DFT (r2SCAN) run on AlN, complex formed by a magnesium-for-aluminum substitution and a boron-for-aluminum substitution, q = 0, point group Cs finished: defect bond length d_B-N (shortest) = 1.471 Å, total spin moment m_spin = 1 μB
optB88-vdW//rev-vdW-DF2 run on the reaction MoF6* → MoF5* + F* on Si-terminated tetragonal MoSi2(112) precovered with 7.3 F per nm², 1.24 nm² cell (remark: the same calculation in rev-vdW-DF2 missed its lab check on clean surfaces' barriers; the surface itself rearranges; the layer rearranges into a higher form than its reference, and a lower one may exist; may include a further rebuilding of the surface; the saddle is mainly another motion than the bond's breaking; the clean surface's value is doubtful) finished: change in transition-state energy from the clean surface, with both energies relative to the gas = 1.49 eV
PBEsol on HSE06 geometries run on GaAs, complex formed by a silicon-for-arsenic substitution and gallium on the arsenic site, charge +1, spin 1, about Cs symmetry, nucleus: As with 4 Ga at 2.45 to 2.48 Å, 3.88 Å from the atom with the most spin, mean of 2 alike (remark: the ground state is unsure; a mean over unlike nuclei or directions; not a gapped ground state in this method; the isotropic part lacks core polarization; in a test radical the isotropic part was over 25% off the all-electron value) finished: isotropic part of the ⁷⁵As hyperfine interaction = 13.0 MHz, ⁷⁵As anisotropic HFCC (A∥ − A_iso)/2 = 6.63 MHz
LAK on r2SCAN geometries run on a-In-Ga-O (cation ratio In:Ga = 1:5), O atom (bonded to 2 In and 1 Ga at 1.82 to 2.13 Å), pristine, quenched model 7 (remark: such values missed their lab check; a learned potential made the glass) finished: ¹⁷O quadrupolar coupling constant C_Q = 4.65 MHz
collision-limit rate theory on PBE0-D3(BJ)//ωB97X-D3(BJ) run on metathesis reaction BH(CH₃)₂ + AlH₃ → BH₂CH₃ + AlH₂(CH₃) in the gas phase (remark: not checked against measurements; no saddle was found, and the real rate may be far lower; the pair may be trapped as a complex) finished: common logarithm of an upper bound on the second-order rate coefficient in cm³ molecule⁻¹ s⁻¹ at 100 °C in the infinite-pressure limit = -10.0, common logarithm of an upper bound on the second-order rate coefficient in cm³ molecule⁻¹ s⁻¹ at 200 °C in the infinite-pressure limit = -9.7, common logarithm of an upper bound on the second-order rate coefficient in cm³ molecule⁻¹ s⁻¹ at 300 °C in the infinite-pressure limit = -9.5, common logarithm of an upper bound on the second-order rate coefficient in cm³ molecule⁻¹ s⁻¹ at 400 °C in the infinite-pressure limit = -9.4
r2SCAN molecular dynamics run on rearranged form of amorphous HfO2 with F, recoil ejection of HfF4 from the surface, kick along the outward normal to the group HfF4 as a whole with ligands that it shared with its neighbours, which has 2 Hf-O and 3 F-Hf bonds to the surface and whose Hf lies 1.90 Å below the highest atom, 1.19 nm² cell at 0 K (remark: not checked against measurements; a learned potential made the glass) finished: estimated outward kinetic energy of the ejected HfF₄ after a recoil of 18.44 eV = 7.01 eV
DFT (r2SCAN) run on additional silver atom in the amorphous InGaZnO₄ matrix, E_F at midgap (remark: not checked against measurements; a learned potential made the glass) finished: minimum-energy charge state q = 1 e
RPBE//r2SCAN+rVV10 run on otherwise clean InN(11-20), reaction NH3(g) + CH3* → NH2* + CH4(g) (exchange with a surface group; the molecule's H atom bonds to the surface group's C atom, and the rest of the molecule stays on the surface) at a surface In atom, a neighbouring N bears H, 1.40 nm² cell (remark: not checked against measurements) finished: pre-reaction adsorption energy, negative when bound = -0.86 eV, reaction energy from separated reactants to separated products = 0.01 eV, ΔE_rxn from the separated reactants to the adsorbed products, prior to desorption = 0.14 eV, energy required to desorb the gaseous product = -0.13 eV
RPBE//r2SCAN+rVV10 run on fluorinated m-ZrO₂(1̄11) with 18.0 F/nm², reaction Zr* + 4 F* + 4 Si(CH3)3(OCH3)(g) → Zr vacancy + Zr(OCH3)4(g) + 4 SiF(CH3)3(g) at a top Zr atom (originally bonded to 6 F; already out on the surface, 6.4 Å from its lattice site), after surface restructuring, in a cell of 1.33 nm² (remark: r2SCAN+rVV10 missed its lab check on which materials etch; the surface has many rebuilt forms, and lower ones may exist; the surface is metastable, as it has a lower form) finished: ΔE_rxn per atom removed (overall reaction) = 0.57 eV
r2SCAN+rVV10 run on galena (PbS) [Fm3̄m], manganese interstitial finished: QTAIM charge of the Mn atom with the defect in the +2 charge state = 1.11 e
LAK ΔSCF on r2SCAN geometries run on amorphous Al2O3 between Mo(110) electrodes with 6.2 more O per nm², O atom (bonded to 3 Al at 1.75 to 1.94 Å; 2.4 Å from the defect's centre; 3.0 Å into the amorphous Al2O3 from the electrode's outer plane) at an O vacancy (1.2 Å outside the electrode's outer plane) in a stack (remark: atoms' shifts narrowly missed their lab check; one small model of the interface; the stack has a lower, rebuilt form; the shift's zero is unsure by a few tenths of an eV) finished: shift in the oxygen 1s core-electron binding energy from its mean between 3 and 5.5 Å from the metal in defect-free amorphous Al₂O₃ = -0.69 eV
rev-vdW-DF2 run on SiH₃N(CH₃)₂ on CH₃O-covered, Si-terminated NbSi₂(101̄2) (CH₃O coverage 3.9 nm⁻²), 1.53 nm² surface supercell (remark: an adsorbed state may be short-lived) finished: longest silicon-hydrogen bond length in the adsorbate = 1.90 Å
DFT (r2SCAN) run on In-Ga-Zn oxide (amorphous, 1:1:2 metal atomic ratio), O atom (bonded to 1 In, 1 Ga and 2 Zn; 2.84 Å from the defect) at an O vacancy with one H 2.1 Å away (charge -1; as H on metal; the missing O was bonded to 2 Ga and 1 Zn; the metals nearest to the vacant site are Ga at 1.4 Å, Ga at 1.4 Å, Zn at 2.1 Å, In at 3.1 Å and Zn at 3.1 Å) (remark: not checked against measurements; a learned potential made the glass; metals trap two of the electrons, and in HSE06 such forms are almost never as stable as charge +1; without the cell's charged background, about 0.2 eV higher per unit of positive charge; with the core hole its sign may differ) finished: O 1s XPS binding energy shift (initial-state approximation) referenced to the mean of all O sites in the defect-free film = 0.37 eV, O 1s binding energy shift in the initial-state approximation, relative to the same atom without the defect = -0.24 eV
DFT (r2SCAN) run on amorphous In-Ga-Zn oxide (In:Ga:Zn = 5:1:6), In atom (bonded to 5 O; 2.98 Å from the defect) at interstitial H (charge +1; as a hydroxyl; nearest metals Zn at 2.4 Å, Zn at 2.4 Å, In at 2.6 Å, Ga at 2.7 Å and In at 2.9 Å) (remark: such values missed their lab check, which had only other elements; a learned potential made the glass) finished: C_Q(¹¹⁵In) = 199 MHz, EFG asymmetry parameter η = 0.32
DD-r2SCAN run on beta-Si₃N₄, complex formed by a nitrogen-site vacancy and a phosphorus-for-silicon substitution, nitrogen site having 3 silicon neighbours, mean distance 1.74 Å, excess of spin-up over spin-down worth 0 μB at charge -2 and 1 μB at charge -3 (remark: a lower electronic state was found; it has rearranged away from the named sites; such values missed their lab check) finished: relaxation energy in charge state -2, from the equilibrium geometry of charge state -3 = 1.36 eV, S (q = -2, from the q = -3 geometry) = 26, 1D effective phonon energy ħΩ, charge -2, -2/-3 CCD = 46 meV, relaxation energy in charge state -3, from the equilibrium geometry of charge state -2 = 1.71 eV, S (q = -3, from the q = -2 geometry) = 63, 1D effective phonon energy ħΩ, charge -3, -2/-3 CCD = 24 meV
DFT-LDA run on two GaSe-type GaTe layers stacked antiparallel in the AbbA CbbC sequence, atomic planes listed from the bottom, A/B/C for anions and a/b/c for cations (remark: not checked against measurements) finished: relative stacking energy (reference: AbbA BaaB) = -3.25 meV per unit cell, van der Waals gap (distance between facing atomic planes) = 3.226 Å, ω_shear (rigid layers) = 15.2 cm^-1, layer-breathing mode (LBM) frequency for rigid layers = 20.9 cm^-1
ωB97X-D3(BJ) run on transition state for the gas-phase abstraction reaction SiCl(CH₃)₃ + SiCl₃ → Si(CH₃)₃ + SiCl₄, doublet PES finished: absolute value of the imaginary frequency = 111 cm^-1, d(Si–Si) of the additional bond between the reactants = 2.61 Å, MBO of the additional inter-reactant Si–Si bond = 0.50, sum of Hirshfeld charges on the atoms of the first reactant = 0.11 e, N_α − N_β on the first reactant fragment = 0.60
RPBE ΔSCF on r2SCAN+rVV10 geometries run on Mo(110), with half a layer of O in threefold hollows (2×1), O atom (in C13H17HfO; bonded to C and Hf, and to Mo of the surface) of reacted Hf(MeCp)2Me(OMe) (split into C13H17HfO (on Mo and O) and CH3 (on Mo)), coverage 0.55 per nm² (remark: not checked against measurements; other products may be lower) finished: core-level O 1s binding-energy shift (relative to O bonded to C and Hf in gaseous Hf(MeCp)2Me(OMe), after adding the adsorbate-free surface's work function) = 0.09 eV
r2SCAN-D4//ωB97X-D3(BJ) run on gas-phase dissociative electron attachment e⁻ + Zr(OMe)4(OMe2) → Zr(OMe)3(OMe2) + OCH3⁻ (remark: not checked against measurements) finished: 0 K thermochemical limit for the reaction = 3.22 eV
DFT (r2SCAN) run on TaP [I4₁md], isolated 3.04 nm thick (112) slab, 28 atomic planes, top and bottom surfaces differ, upper one terminated by Ta (remark: magnetic here, unlike the bulk, perhaps spuriously; functionals differ widely on its moments) finished: N(E_F) = 0.230 states/(eV atom)
rev-vdW-DF2 run on CH₃C(O)CHCCH₂* dissociation to CH₂CCHC(CH₂)O* + H* on the RuAl(110) surface exposing both Al and Ru (remark: this method missed its lab check) finished: E_a from the adsorbed reactant = 0.52 eV, saddle-point energy with respect to the gaseous reactant = -2.78 eV
HSE06//r2SCAN+rVV10 run on surface obtained from bare rutile GeO₂(110) by removing 1.9 O per nm² and incorporating 2 Cl for every O lost, removal of one surface atom as GeCl4(g), surface unit cell of 1.07 nm² (remark: not checked against measurements; an upper bound; sensitive to the slab's thickness) finished: energy of removal at the most favourable site found, using surface ligands where any are needed = 1.92 eV
PBEsol ΔSCF on HSE06 geometries run on Al₂O₃ on SiO₂ (both amorphous), Al atom (bonded to 4 O at 1.75 to 1.84 Å; 3.0 Å from the defect's centre; 5.4 Å into the amorphous Al2O3 from the interface) at an O vacancy (charge +2; 5.2 Å into the amorphous Al2O3 from the interface) in a stack (remark: atoms' shifts narrowly missed their lab check; one small model of the interface; includes a wider rearrangement of the stack; the frozen core made Al's shifts 12% off in test molecules) finished: E_B(Al 2p, with defect) − E_B(Al 2p, same atom without defect) = 0.33 eV, initial-state contribution to the Al 2p core-level shift relative to the same atom without the defect = 0.38 eV, core-hole screening contribution to the Al 2p shift with respect to the same atom in the absence of the defect = -0.05 eV
r2SCAN+rVV10 run on Re_n cluster (n = 3) adsorbed on a 1T-phase PtSe₂ monolayer, best structure from the search, no reaction with the substrate (remark: this method missed its lab check; rests on an intact structure that is metastable against reacting with the surface) finished: energy per atom to break the cluster up completely into isolated adatoms on the surface = 1.74 eV, detachment energy of one atom to an isolated adatom = 3.17 eV, E/atom above the bulk metal = 4.02 eV, binding energy per atom relative to free atoms (positive = bound) = 3.94 eV